First-principles data

* gaseous P(OEt)2⁺, singlet, cation of: diethoxophosphorus: ωB97X-D3(BJ) length of the shortest bond between central P and ligand O 1.525 Å, longest P(center)–O(ligand) distance 1.545 Å, bond angle ∠(O–P–O) 106 degrees
* gaseous P(OH)3, name: trihydroxyphosphine: ωB97X-D3(BJ) length of the shortest bond between central P and ligand O 1.614 Å, longest P(center)–O(ligand) distance 1.647 Å, smallest O–P–O bond angle 96 degrees, maximum O–P–O valence angle 103 degrees
* gaseous PO2Cl⁺, doublet, cation of: chlorodioxophosphorus: ωB97X-D3(BJ) length of the shortest bond between central P and ligand O 1.432 Å, longest P(center)–O(ligand) distance 1.547 Å, phosphorus–chlorine distance 1.891 Å, smallest Cl–P–O bond angle 107 degrees, maximum Cl–P–O valence angle 130 degrees, bond angle ∠(O–P–O) 123 degrees
* gaseous P(OtBu)3: PBE0-D3(BJ) shortest P–O bond distance between the central atom and a ligand 1.606 Å, maximum centre–ligand P–O bond distance 1.640 Å, intrinsic atomic orbital charge on the central P 1.20 e, q_Bader(P), central atom 2.30 e